Calculated properties

LiCdAlP2 (P-4m2) was studied in DFT-r2SCAN, where its calculated band gap equals 1.44 eV.